{"compound": "tetragonal copper dialuminide", "space_group": "I4/mcm, tetragonal", "system": "isolated 1.1 nm thick (100) slab, atomic layers: 11, termination: Al on both faces, as-cut spacing to next Al layer: 1.09 Å, adsorbate: ordered O on top face, coverage: 3.5 atoms/nm²", "method": "RPBE on rescaled r2SCAN geometries", "remark": "partly reconstructed from the ideal cut", "density of states at the Fermi level (per atom of the conductor) [states/(eV atom)]": 0.300}
{"compound": "cubic molybdenum", "space_group": "Im-3m, cubic", "system": "Cr randomly substituted for Mo, 25.0 per 100 host sites, ferromagnetic initial configuration", "method": "r2SCAN on PBEsol geometries", "remark": "from only two cells; this functional tends to overestimate metals' moments", "density of states at the Fermi level [states/(eV atom)]": 0.57}
{"compound": "AuAl2", "space_group": "Fm-3m", "system": "free-standing 0.35 nm thick (111) film, 3 atomic layers, both faces Al-terminated and cut 0.87 Å above the next Au layer", "method": "DFT-r2SCAN", "density of states at the Fermi level [states/(eV atom)]": 0.383}
{"compound": "cubic ruthenium aluminide", "space_group": "Pm-3m, cubic", "system": "disorder due to antisite defects, degree of long-range order 0.00 on a scale from 0 (random) to 1 (ordered), ferromagnetic initial guess", "method": "LDA on PBEsol geometries", "remark": "a cell changed shape, which a film might not allow; it may no longer have this structure; relaxed without spin", "density of states at the Fermi level [states/(eV atom)]": 0.67, "energy above the perfect crystal [eV/atom]": 0.333}
{"compound": "amorphous Ti72Al18N10", "system": "melt-quenched", "method": "r2SCAN on PBEsol geometries", "remark": "one sample is partly crystalline; a learned potential made the glass", "density of states at the Fermi level [states/(eV atom)]": 0.93}
{"compound": "Cu", "space_group": "Fm-3m", "system": "randomly placed Br atoms on Cu sites, 2.9 per 100 lattice sites", "method": "LDA on PBEsol geometries", "density of states at the Fermi level [states/(eV atom)]": 0.29}
{"compound": "Al3Sc", "space_group": "Pm-3m", "system": "randomly placed Ir atoms on Al sites, 12.0 per 100 lattice sites, or 16% of the Al sites", "method": "DFT-PBEsol", "density of states at the Fermi level [states/(eV atom)]": 0.42}
{"compound": "orthorhombic zirconium disilicide", "space_group": "Cmcm, orthorhombic", "system": "isolated 1.91 nm thick (110) slab, 32-layer slab, Si-terminated on both sides, outermost Si–Si interlayer spacing 0.37 Å before relaxation", "method": "RPBE on rescaled r2SCAN geometries", "density of states at the Fermi level [states/(eV atom)]": 0.254}
{"compound": "tetragonal tungsten disilicide", "space_group": "I4/mmm, tetragonal", "system": "isolated 1.14 nm thick (110) slab, 5 atomic planes, ordered array of 5.6 N adatoms per nm² on the upper surface", "method": "DFT-r2SCAN", "density of states at the Fermi level (per atom of the conductor) [states/(eV atom)]": 0.494}
{"compound": "cubic iridium", "space_group": "Fm-3m, cubic", "system": "W randomly substituted for Ir, 5.8 for every 100 atomic sites of the perfect crystal", "method": "LDA on PBEsol geometries", "density of states at the Fermi level [states/(eV atom)]": 0.85}
{"compound": "trigonal ditantalum nitride", "space_group": "P-3m1, trigonal", "system": "unsupported Ø 0.65 nm nanowire with [0001] axial orientation, made, modeled as a periodic Ta8N4 cell of 12 atoms", "method": "RPBE on rescaled r2SCAN geometries", "remark": "another spin state competes", "density of states at the Fermi level [states/(eV atom)]": 0.873}
{"compound": "cubic tungsten", "space_group": "Im-3m, cubic", "system": "Ti randomly substituted for W, 3.0 for every 100 atomic sites of the perfect crystal", "method": "r2SCAN on PBEsol geometries", "density of states at the Fermi level [states/(eV atom)]": 0.39}
{"compound": "CoSi", "space_group": "P213", "system": "free-standing 0.62 nm thick (110) film, 12 atomic layers, both faces Si-terminated and cut 0.58 Å above the next Co/Si layer, with 3.7 N atoms/nm² adsorbed in an ordered layer on the top face", "method": "DFT-r2SCAN", "remark": "magnetic here, unlike the bulk, perhaps spuriously; functionals differ widely on its moments; the adsorbed layer is unstable against desorbing as molecules", "density of states at the Fermi level (per atom of the conductor) [states/(eV atom)]": 0.214}
{"compound": "OsAl", "space_group": "Pm-3m", "system": "free-standing 0.43 nm thick (111) film, 5 atomic layers, both faces Al-terminated", "method": "DFT-r2SCAN", "remark": "magnetic here, unlike the bulk, perhaps spuriously; functionals differ widely on its moments", "density of states at the Fermi level [states/(eV atom)]": 0.904}
{"compound": "IrSi", "space_group": "Pnma", "system": "free-standing 1.88 nm thick (001) film, 24 atomic layers, both faces Si-terminated and cut 0.89 Å above the next Ir layer", "method": "DFT-r2SCAN", "density of states at the Fermi level [states/(eV atom)]": 0.384}
{"compound": "orthorhombic AlCu3", "space_group": "Pmmn, orthorhombic", "system": "isolated 0.45 nm thick (001) slab, 4 atomic planes, both surfaces mixed Al-Cu, terminating cut 0.77 Å above the next Cu plane, b longer than a", "method": "PBEsol on rescaled r2SCAN geometries", "density of states at the Fermi level [states/(eV atom)]": 0.407}